GW (G0W0@r2SCAN) predicts that Zn$_{4}$STe$_{3}$ (space group No. 38) has a theoretical bandgap energy of 1.59 eV.